Compound; Symmetry; Functional; Result
orthorhombic Co2Sn; Cmcm, No. 63; DFT-r2SCAN; "density 9.45 g/cm³; energy above competing phases 283 meV/atom; cohesive energy 3.95 eV/atom; states at Fermi level 0.69 per eV per atom"
hexagonal MnCo5; P-62m, No. 189; DFT-r2SCAN; magnetic moment 2.09 μB/atom